First-principles data

Hf₃S₅Se, 2D form; HSE06 (remark: doubtful: it includes the strain energy of another functional's geometry); energy of mixing from HfSe2 and HfS2 as such sheets: -0.298 meV/atom